First-principles data

When AsCuGa2Te2 [#22] is calculated with GGA-PBEsol (remark: doubtful: it relaxed to a cell whose proportions differ from the given one's by over 8%), the V/N is 25.5 A^3/atom. We ran HSE on the (10-10) surface of Pd2Sn [P-62m] (12.8 Å film) and found that its theoretical VBM–CBM gap is 0.00 eV. In experiments on bulk Pd2Sn (C37, Pnma), the band gap is 0 eV (a metal, no gap). We ran HSE12 on the (010) surface plane of AuFeSb4 [#14] (12.8 Å thick film) (remark: doubtful) and found that its E_vac − E_F is 4.14 eV. We ran GGA-PBEsol on Cu2GeHgSTe3 [#8] and found that its theoretical VBM–CBM gap is 0.00 eV. We ran BLYP on the (101) surface plane of IrNb3Pt2 [#123] (10.9 Å thick film) (remark: doubtful: it includes the strain energy of another functional's geometry) and found that its γ_surf is 1.99 J m⁻². When a neutral P interstitial (P_i) in PSb [#2] (cell size N_atoms = 36) is calculated with SOGGA, the DOS within ~0.4 eV of E_F is 0.227 states/eV per atom. When the (100) surface of Ti2VSi2Ge [Cmmm] (10.6 Å film) is calculated with GGA-PBEsol, the γ_surf is 1.73 J m⁻². We ran r²SCAN0 on Ag2HgS2SnTe2 [#5] and found that its theoretical largest eigenvalue gap in the neighborhood of the Fermi level is 1.525 eV and its theoretical E_gap (HOMO-LUMO) is 1.525 eV. We ran WC on La4SbTe7 [#115] (remark: doubtful) and found that its DOS within ~0.4 eV of E_F is 0.214 states/eV per atom. We ran GGA-PBEsol on the (010) surface plane of GeNiP3 [#9] (15.8 Å thick film) and found that its E_vac − E_F is 4.52 eV. When AlInLa [#187] is calculated with PET-OMat-S (machine-learned potential), the E_f is -0.47 eV atom⁻¹. When the (10-10) surface of NaN3 [R-3m] (5.3 Å film) is calculated with rMS-RPBEl, the E_vac − E_VBM is 3.99 eV. We ran GGA-PBEsol on Ge3MoPd2 [#26] and found that its theoretical VBM–CBM gap is 0.00 eV. When a neutral S antisite on the Tl site (STl) in Cu4S3Tl [#123] (cell size N_atoms = 32) is calculated with r²SCAN, the DOS within ~0.4 eV of E_F is 0.523 states/eV per atom. When substitutional Si on the C site (SiC) in MAX-phase CGaMo2 (on 1 of 8 sublattice sites) is calculated with r²SCAN+D3(BJ)-ATM+SOC, the substitution energy is 2.13 eV. When the (110) surface plane of Ca3LaMg4 [#123] (13.8 Å thick film) is calculated with r²SCAN, the γ_surf is 0.68 J m⁻².